{"compound": "TlCu3Ti2S5", "space_group": "Cmcm", "system": "double counting: fixed, bands: r2scan, kelvin: 600", "method": "r2SCAN+DMFT at 600 K with a fixed double counting, paramagnetic", "paramagnet's gap by DMFT [eV]": 0.0, "paramagnet's largest lasting local moment along one axis by DMFT [μB]": 0.85, "largest instantaneous local moment along one axis by DMFT [μB]": 1.58}
{"compound": "intermetallic ScNiZn3Bi4", "space_group": "P3", "method": "r2SCAN+rVV10", "formation energy [eV per atom]": -0.2}
{"compound": "intermetallic FeCoCu2Be3", "space_group": "I4mm", "method": "r2SCAN meta-GGA", "remark": "the magnetic order is undecided", "largest atomic moment [μB]": 2.71, "magnetisation [T]": 0.72, "size of the spin polarisation at Fermi level [%]": 25, "lead of parallel spins over the best other order [meV per magnetic atom]": 0.7}
{"compound": "Mg3B2N4", "space_group": "P4_2/n", "method": "r2SCAN meta-GGA", "volume [Å³ per atom]": 14}
{"compound": "ScNi2B", "space_group": "Pnma", "method": "r2SCAN meta-GGA", "formation energy [eV per atom]": -0.5}
{"compound": "scandium manganese phosphide (ScMn3P3)", "space_group": "P2_1/m", "method": "r2SCAN+rVV10", "formation energy [eV per atom]": -0.9}
{"compound": "intermetallic YFeCo4", "space_group": "F-43m", "method": "r2SCAN meta-GGA", "largest atomic moment [μB]": 3.22, "magnetisation [T]": 1.30, "size of the spin polarisation at Fermi level [%]": 77, "lead of parallel spins over the best other order [meV per magnetic atom]": 157}
{"compound": "copper ruthenium oxide (Cu3RuO5)", "space_group": "P-1", "method": "r2SCAN meta-GGA", "volume [Å³ per atom]": 11}
{"compound": "ZrNbAl", "space_group": "Pmm2", "method": "r2SCAN meta-GGA", "density [g/cm³]": 6.22, "energy above competing phases [meV/atom]": 14, "cohesive energy [eV/atom]": 5.61, "states at Fermi level [per eV per atom]": 0.74}
{"compound": "nickel zinc arsenide (Ni2ZnAs2)", "space_group": "I4/mmm", "method": "r2SCAN+rVV10", "formation energy [eV per atom]": -0.1}
{"compound": "scandium germanide (Sc2Ge5)", "space_group": "P-4m2", "method": "r2SCAN meta-GGA", "formation energy [eV per atom]": -0.3}
{"compound": "lithium thallium bromide (LiTlBr4)", "space_group": "P2_1/c", "system": "(001)-oriented surface", "method": "r2SCAN+rVV10", "surface energy [J/m²]": 0.1}
{"compound": "nickel boride (Ni7B)", "space_group": "Cmcm", "method": "r2SCAN meta-GGA", "calculated band gap [eV]": 0.0}
{"compound": "thallium barium fluoride (TlBaF5)", "space_group": "C2/c", "method": "G0W0@r2SCAN", "calculated excess of the least direct gap over the band gap by G0W0, before the exciton [eV]": 0.07}
{"compound": "Sr2Fe3O6Te", "space_group": "I4/mmm", "method": "r2SCAN meta-GGA", "formation energy [eV per atom]": -2.1}
{"compound": "Fe", "space_group": "P63/mmc", "method": "r2SCAN meta-GGA", "net magnetic moment [μB per atom]": 2.8, "measured": "Fe (bcc α): saturation moment per atom = 2.2 μB"}
{"compound": "Ag4ZnS3", "space_group": "R-3m", "method": "r2SCAN+rVV10", "density [g/cm³]": 6.64, "energy above competing phases [meV/atom]": 211, "cohesive energy [eV/atom]": 3.06, "states at Fermi level [per eV per atom]": 0.08}
{"compound": "LiMnO2", "space_group": "I41/a", "method": "r2SCAN+U", "shear modulus [GPa]": 78, "Young's modulus [GPa]": 191}
{"compound": "manganese iron silicide (MnFeSi)", "space_group": "Pnma", "system": "(101)-oriented surface", "method": "r2SCAN meta-GGA", "work function [eV]": 4.3}
{"compound": "titanium tungsten carbide (TiWC2)", "space_group": "R-3m", "method": "r2SCAN meta-GGA", "density [g/cm³]": 10.42, "energy above competing phases [meV/atom]": 110, "cohesive energy [eV/atom]": 7.47, "states at Fermi level [per eV per atom]": 0.29}
{"compound": "LaNbO3", "space_group": "P21", "method": "r2SCAN meta-GGA", "density [g/cm³]": 6.58, "energy above competing phases [meV/atom]": -6, "cohesive energy [eV/atom]": 7.02}
{"compound": "Nb2SiO5", "space_group": "C2/m", "method": "r2SCAN+rVV10", "density [g/cm³]": 5.47, "energy above competing phases [meV/atom]": 29, "cohesive energy [eV/atom]": 6.82}
{"compound": "LiBe4H5(BH4)4", "space_group": "P-4", "method": "HSE06 hybrid DFT", "formation energy [eV per atom]": -0.2}
{"compound": "silver vanadium fluoride (AgVF5)", "space_group": "C2/c", "system": "double counting: fixed, bands: pbesol, kelvin: 600", "method": "PBEsol+DMFT at 600 K with a fixed double counting, paramagnetic", "paramagnet's gap by DMFT [eV]": 0.0, "paramagnet's largest lasting local moment along one axis by DMFT [μB]": 1.85, "largest instantaneous local moment along one axis by DMFT [μB]": 2.04}